r2SCAN run on type III GdKP4O12 finished: electrons per atom (filled shells, P 3p) = 1.1, band centre from the valence band top (filled shells, P 3p) = -5.70 eV, electrons per atom (filled shells, O 2p) = 5.0, band centre from the valence band top (filled shells, O 2p) = -2.85 eV
r2SCAN run on CuCeNTe (No. 129) finished: electrons per atom (filled shells, N 2p) = 3.7, band centre from the valence band top (filled shells, N 2p) = -2.84 eV, electrons per atom (filled shells, Te 5s) = 1.7, band centre from the valence band top (filled shells, Te 5s) = -11.93 eV, electrons per atom (filled shells, Te 5p) = 4.6, band centre from the valence band top (filled shells, Te 5p) = -3.48 eV
r2SCAN run on Sr2Zn5Sn (Cmcm) finished: electrons per atom (filled shells, Zn 3d) = 10, band centre from the Fermi level (filled shells, Zn 3d) = -7.35 eV, electrons per atom (filled shells, Sn 5s) = 1.7, band centre from the Fermi level (filled shells, Sn 5s) = -7.17 eV, electrons per atom (filled shells, Sn 5p) = 4.1, band centre from the Fermi level (filled shells, Sn 5p) = -1.78 eV
r2SCAN run on Y2ZrCo2 (Immm) finished: electrons per atom (filled shells, Y 4d) = 2.1, band centre from the Fermi level (filled shells, Y 4d) = -1.76 eV, electrons per atom (filled shells, Zr 4d) = 3.2, band centre from the Fermi level (filled shells, Zr 4d) = -1.67 eV, electrons per atom (filled shells, Co 3d) = 7.9, band centre from the Fermi level (filled shells, Co 3d) = -1.83 eV
r2SCAN run on Y-Ir-Al-Sn compound Y2Ir4AlSn3 (No. 115) finished: electrons per atom (filled shells, Sn 5s) = 1.3, band centre from the Fermi level (filled shells, Sn 5s) = -8.45 eV, electrons per atom (filled shells, Sn 5p) = 2.8, band centre from the Fermi level (filled shells, Sn 5p) = -3.80 eV
r2SCAN+U run on TiAsO4 (No. 8) finished: electrons per atom (filled shells, Ti 3d) = 1.9, band centre from the valence band top (filled shells, Ti 3d) = -3.21 eV, electrons per atom (filled shells, As 4s) = 0.9, band centre from the valence band top (filled shells, As 4s) = -7.16 eV, electrons per atom (filled shells, As 4p) = 1.4, band centre from the valence band top (filled shells, As 4p) = -4.07 eV
r2SCAN+rVV10 run on C8H20AgBiI5N (No. 2) finished: electrons per atom (filled shells, C 2p) = 3.1, band centre from the valence band top (filled shells, C 2p) = -5.11 eV, electrons per atom (filled shells, N 2p) = 3.0, band centre from the valence band top (filled shells, N 2p) = -7.24 eV, electrons per atom (filled shells, H 1s) = 0.7, band centre from the valence band top (filled shells, H 1s) = -5.44 eV
r2SCAN run on Ir-Zn-Sn compound IrZnSn4 (No. 12) finished: electrons per atom (filled shells, Ir 5d) = 8.2, band centre from the Fermi level (filled shells, Ir 5d) = -3.29 eV, electrons per atom (filled shells, Zn 3d) = 10, band centre from the Fermi level (filled shells, Zn 3d) = -8.07 eV, electrons per atom (filled shells, Sn 5s) = 1.6, band centre from the Fermi level (filled shells, Sn 5s) = -7.44 eV
r2SCAN run on Ti-Rh-In compound Ti5Rh4In (No. 123) finished: electrons per atom (filled shells, Ti 3d) = 2.8, band centre from the Fermi level (filled shells, Ti 3d) = -2.34 eV, electrons per atom (filled shells, Rh 4d) = 8.3, band centre from the Fermi level (filled shells, Rh 4d) = -3.45 eV, electrons per atom (filled shells, In 5s) = 1.1, band centre from the Fermi level (filled shells, In 5s) = -6.32 eV
r2SCAN run on Ba6PtAu5 (Cmmm) finished: electrons per atom (filled shells, Ba 5p) = 6.0, band centre from the Fermi level (filled shells, Ba 5p) = -14.29 eV, electrons per atom (filled shells, Pt 5d) = 9.5, band centre from the Fermi level (filled shells, Pt 5d) = -2.59 eV, electrons per atom (filled shells, Au 5d) = 9.8, band centre from the Fermi level (filled shells, Au 5d) = -4.64 eV
r2SCAN run on Nb-V-Al compound NbV8Al2 (No. 12) finished: electrons per atom (filled shells, Nb 4d) = 4.5, band centre from the Fermi level (filled shells, Nb 4d) = -2.19 eV, electrons per atom (filled shells, V 3d) = 3.9, band centre from the Fermi level (filled shells, V 3d) = -1.61 eV, electrons per atom (filled shells, Al 3p) = 2.6, band centre from the Fermi level (filled shells, Al 3p) = -3.13 eV
r2SCAN+U+rVV10 run on K3TlMn2Cl9 (P-3m1) finished: electrons per atom (filled shells, K 3p) = 6.0, band centre from the Fermi level (filled shells, K 3p) = -13.12 eV, electrons per atom (filled shells, Tl 6s) = 1.5, band centre from the Fermi level (filled shells, Tl 6s) = -4.26 eV, electrons per atom (filled shells, Tl 6p) = 1.1, electrons per atom (filled shells, Mn 3d) = 5.2
r2SCAN+rVV10 run on RbSrLaBr6 (rubidium strontium lanthanum bromide) (No. 163) finished: electrons per atom (filled shells, Rb 4p) = 6.0, band centre from the valence band top (filled shells, Rb 4p) = -8.68 eV, electrons per atom (filled shells, La 5d) = 1.6, electrons per atom (filled shells, La 4f) = 0.2, band centre from the valence band top (filled shells, La 4f) = -0.49 eV, electrons per atom (filled shells, Br 4p) = 5.6
r2SCAN+rVV10 run on C4H6CdO6 (P-1) finished: electrons per atom (filled shells, O 2p) = 4.9, band centre from the valence band top (filled shells, O 2p) = -2.98 eV
r2SCAN run on Nb-Cu-Zn compound Nb2Cu3Zn (No. 194) finished: electrons per atom (filled shells, Nb 4d) = 4.5, band centre from the Fermi level (filled shells, Nb 4d) = -2.04 eV, electrons per atom (filled shells, Cu 3d) = 9.7, band centre from the Fermi level (filled shells, Cu 3d) = -3.35 eV, electrons per atom (filled shells, Zn 3d) = 9.9, band centre from the Fermi level (filled shells, Zn 3d) = -7.39 eV
r2SCAN+rVV10 run on K2SrSnCl6 (potassium strontium tin chloride) (No. 146) finished: electrons per atom (filled shells, K 3p) = 6.0, band centre from the valence band top (filled shells, K 3p) = -12.34 eV, electrons per atom (filled shells, Sn 5s) = 1.9, band centre from the valence band top (filled shells, Sn 5s) = -4.26 eV, electrons per atom (filled shells, Sn 5p) = 1.3, electrons per atom (filled shells, Cl 3p) = 5.7
r2SCAN run on BaAlSn (P-6m2) finished: electrons per atom (filled shells, Ba 5p) = 6.0, band centre from the Fermi level (filled shells, Ba 5p) = -13.99 eV, electrons per atom (filled shells, Al 3p) = 2.6, band centre from the Fermi level (filled shells, Al 3p) = -2.75 eV, electrons per atom (filled shells, Sn 5s) = 1.3, band centre from the Fermi level (filled shells, Sn 5s) = -8.09 eV
r2SCAN run on SbP4O12 (No. 15) finished: electrons per atom (filled shells, O 2p) = 4.8, band centre from the valence band top (filled shells, O 2p) = -4.21 eV
r2SCAN run on LaCo2In5 (Immm) finished: electrons per atom (filled shells, In 5s) = 1.1, band centre from the Fermi level (filled shells, In 5s) = -5.78 eV, electrons per atom (filled shells, In 5p) = 2.1, band centre from the Fermi level (filled shells, In 5p) = -3.29 eV
r2SCAN+rVV10 run on RbCoTiTe3 (rubidium cobalt titanium telluride) (No. 11) finished: electrons per atom (filled shells, Te 5s) = 1.8, band centre from the valence band top (filled shells, Te 5s) = -11.40 eV, electrons per atom (filled shells, Te 5p) = 4.7, band centre from the valence band top (filled shells, Te 5p) = -3.00 eV
r2SCAN+rVV10 run on Ba2AlBiAs (barium aluminum bismuth arsenide) (No. 11) finished: electrons per atom (filled shells, Ba 5p) = 6.0, band centre from the Fermi level (filled shells, Ba 5p) = -14.13 eV, electrons per atom (filled shells, Al 3p) = 2.4, electrons per atom (filled shells, Bi 6s) = 1.7, band centre from the Fermi level (filled shells, Bi 6s) = -11.26 eV, electrons per atom (filled shells, Bi 6p) = 4.1
r2SCAN run on PdPbIO6 (No. 5) finished: electrons per atom (filled shells, I 5p) = 1.5, band centre from the valence band top (filled shells, I 5p) = -7.49 eV, electrons per atom (filled shells, O 2p) = 4.8, band centre from the valence band top (filled shells, O 2p) = -3.92 eV
r2SCAN run on MnN2H4SO4 (No. 56) finished: electrons per atom (filled shells, S 3p) = 1.2, band centre from the valence band top (filled shells, S 3p) = -8.36 eV, electrons per atom (filled shells, O 2p) = 5.0, band centre from the valence band top (filled shells, O 2p) = -5.13 eV
r2SCAN run on Dion–Jacobson layered perovskite rubidium calcium tantalate finished: electrons per atom (filled shells, Rb 4p) = 6.0, band centre from the valence band top (filled shells, Rb 4p) = -8.82 eV, electrons per atom (filled shells, Ta 5d) = 2.4, band centre from the valence band top (filled shells, Ta 5d) = -3.72 eV, electrons per atom (filled shells, O 2p) = 5.0, band centre from the valence band top (filled shells, O 2p) = -2.31 eV
r2SCAN run on lead orthoarsenate (Pb3(AsO4)2) (No. 14) finished: electrons per atom (filled shells, As 4p) = 1.2, band centre from the valence band top (filled shells, As 4p) = -4.60 eV, electrons per atom (filled shells, O 2p) = 4.9, band centre from the valence band top (filled shells, O 2p) = -2.43 eV
r2SCAN run on Cu2PdGe (copper palladium germanide) (No. 119) finished: electrons per atom (filled shells, Cu 3d) = 9.8, band centre from the Fermi level (filled shells, Cu 3d) = -3.07 eV, electrons per atom (filled shells, Pd 4d) = 9.4, band centre from the Fermi level (filled shells, Pd 4d) = -3.62 eV, electrons per atom (filled shells, Ge 4s) = 1.5, band centre from the Fermi level (filled shells, Ge 4s) = -9.20 eV
r2SCAN run on Ba-Zn-In compound Ba2Zn2In (No. 65) finished: electrons per atom (filled shells, In 5p) = 2.9, band centre from the Fermi level (filled shells, In 5p) = -1.01 eV
r2SCAN run on zinc fluorogermanate (ZnGeF6) (No. 225) finished: electrons per atom (filled shells, Zn 3d) = 9.9, band centre from the valence band top (filled shells, Zn 3d) = -2.12 eV, electrons per atom (filled shells, Ge 4s) = 0.5, band centre from the valence band top (filled shells, Ge 4s) = -7.40 eV, electrons per atom (filled shells, Ge 4p) = 0.7, band centre from the valence band top (filled shells, Ge 4p) = -4.15 eV
r2SCAN run on Cr-Rh-Ir compound Cr2Rh5Ir (No. 38) finished: electrons per atom (filled shells, Cr 3d) = 4.9, band centre from the Fermi level (filled shells, Cr 3d) = -2.41 eV, electrons per atom (filled shells, Rh 4d) = 8.2, band centre from the Fermi level (filled shells, Rh 4d) = -3.23 eV, electrons per atom (filled shells, Ir 5d) = 7.9, band centre from the Fermi level (filled shells, Ir 5d) = -3.63 eV
r2SCAN+U run on Fe4Ta2O9 (iron tantalum oxide) (No. 9) finished: electrons per atom (filled shells, Fe 3d) = 6.2, band centre from the valence band top (filled shells, Fe 3d) = -3.57 eV, electrons per atom (filled shells, Ta 5d) = 2.4, band centre from the valence band top (filled shells, Ta 5d) = -5.63 eV, electrons per atom (filled shells, O 2p) = 5.1, band centre from the valence band top (filled shells, O 2p) = -4.44 eV
r2SCAN run on Cu4GaGe (Imma) finished: electrons per atom (filled shells, Ge 4s) = 1.6, band centre from the Fermi level (filled shells, Ge 4s) = -8.77 eV, electrons per atom (filled shells, Ge 4p) = 3.2, band centre from the Fermi level (filled shells, Ge 4p) = -4.33 eV
r2SCAN+rVV10 run on KGdSe4 (P4/nbm) finished: electrons per atom (filled shells, K 3p) = 6.0, band centre from the valence band top (filled shells, K 3p) = -14.11 eV, electrons per atom (filled shells, Gd 5d) = 1.9, electrons per atom (filled shells, Gd 4f) = 7.1, band centre from the valence band top (filled shells, Gd 4f) = -5.32 eV, electrons per atom (filled shells, Se 4p) = 4.5